DFT results

| crystal | case | method | remark | surface excess stress per side of the slab, parallel to the 5.08 Å cell axis (negative if compressive) [N/m] | surface excess stress per side of the slab, at right angles to the 5.08 Å cell axis (negative if compressive) [N/m] | per-face excess shear stress magnitude along the 5.08 Å cell vector [N/m] |
|---|---|---|---|---|---|---|
| free-standing (110) slab of tetragonal (P42/nmc) ZrO₂ with 4 cation layers | indices based on a 3.6 × 3.6 × 5.2 Å unit cell, F substituted for 2 O per 26 Å² on each face, 2 F per O removed | r2SCAN+rVV10 | not checked against measurements; the film left that phase as it relaxed, and what it became depends on the search | -3.39 | -5.50 | 0.00 |